CaCl4CsRb, film with its surfaces parallel to the (100) planes, ca. 8 Å thick, outermost calcium exchanged for strontium by HSEsol -> ionization potential 6.99 eV
AlCaMg (P-62m), (10-10) surface plane, slab thickness = 20.3 Å by LDA (remark: doubtful) -> density of states N(E) averaged over approximately EF ± 0.2 eV 0.645 states/eV per atom
Mn3Co4Ga (I4/mmm) by HSE06 (remark: doubtful: it includes the strain energy of another functional's geometry) -> E_form -0.04 eV per atom
CaO6PdSe (P312), (11-20) surface plane, slab thickness = 10.0 Å by MACE-MPA-0 (machine-learned potential) -> surface energy σ 0.99 J/m2
In3Sc2 (P4/m), (100) surface plane, slab thickness = 10.6 Å by PBEsol -> density of states N(E) averaged over approximately EF ± 0.2 eV 0.944 states/eV per atom
ordered Ta0.5Nb0.5VO5 (P1), neutral oxygen vacancy (Vac_O) (site 1 of 10), 28-atom cell, chemical potentials of the pure elements by SOGGA (remark: doubtful: it includes the strain energy of another functional's geometry) -> formation enthalpy 2.06 eV
Co5Fe2Ge (Pbam), (100) surface plane, slab thickness = 9.7 Å by PBEsol -> net magnetic moment μ 1.46 μ_B/atom
La2TaN3O (Immm), (100) surface, 5.9 Å film by HSE06 -> ionization potential 3.16 eV
AsHfTi (I4/mmm) by PBEsol -> C33 284.0 GPa, C44 67.68 GPa, Voigt-Reuss-Hill Poisson ratio ν_VRH 0.291, longitudinal wave speed cL in a polycrystal 5.070 km s⁻¹, speed of sound (shear waves, polycrystal) 2.754 km s⁻¹, θD from elastic constants 356.9 K
Pt2S4Te2V (P-1), neutral platinum vacancy (Vac_Pt), 36-atom cell, chemical potentials of the pure elements by r2SCAN+D3(BJ) -> formation enthalpy 3.66 eV
Pb3SnS4 (P21/m) by PET-MAD-S 1.6 (machine-learned potential) -> E_form -0.64 eV per atom
Ga3PtSr (I4mm), (100) surface plane, slab thickness = 10.9 Å by HSE06 -> electron work function 3.81 eV
LaNiSc2 (P4/mmm), cobalt-on-nickel substitution (CoNi), 1 of 8 replaced by r2SCAN -> lattice parameter a 3.258 angstrom, length of lattice vector c 8.589 angstrom, average nearest-neighbor distance at the 8-coordinate dopant site 2.719 angstrom, relative change in volume per atom -0.285 %
Ba2Cu2Mg (P4/mbm), manganese-on-copper substitution (MnCu), dopant: Mn, 25% by PBEsol -> density of states N(E) averaged over approximately EF ± 0.4 eV 0.854 states/eV per atom, spin polarisation near the Fermi level -21.76 %, net magnetic moment of the simulation cell (spin only) 3.611 Bohr magnetons, largest atomic spin magnetic moment 3.809 Bohr magnetons
ordered Cs0.8K0.2H, film with its surfaces parallel to the (11-20) planes, ~9 Å thick, indexed on the ordered crystal's axes by HSE06 -> calculated band gap Eg 2.87 eV
Bi2CaO4 (C2/m) by HSE06 -> volume per atom 17.5 Å³ per atom
Ca3La4 (I4/mmm), (101) surface plane, slab thickness = 11.1 Å by r2SCAN+D3(BJ)+SOC -> density of states N(E) averaged over approximately EF ± 0.2 eV 1.342 states/eV per atom
ReS4Zr, 2D sheet by r2SCAN -> density of states N(E) averaged over approximately EF ± 0.4 eV 0.411 states/eV per atom
Al5PRu6 (C2/m) by PBEsol -> density of states N(E) averaged over approximately EF ± 0.4 eV 0.577 states/eV per atom
Al2Co2Ge (P-3m1), neutral germanium-on-aluminum antisite (GeAl), 30-atom cell, chemical potentials of the pure elements by HSE06 (remark: doubtful: it includes the strain energy of another functional's geometry) -> formation enthalpy 0.19 eV
ordered In0.8Ga0.2P (I-4), (100) surface plane, slab thickness = 9.1 Å by optB88-vdW -> ionization potential 4.48 eV
ordered In0.125Ga0.5Al0.375As (Pm), silicon-on-gallium substitution (SiGa) (site 4 of 4), 1 of 16 replaced by HSE06 (remark: doubtful: it includes the strain energy of another functional's geometry) -> substitution energy 1.96 eV
Mo4Pd7Pt (C2) by vdW-DF-C09 -> density of states N(E) averaged over approximately EF ± 0.4 eV 0.669 states/eV per atom
BeZnS2, (010) film, about 7 Å thick ({110} on the underlying cubic axes) by r2SCAN -> calculated band gap Eg 3.55 eV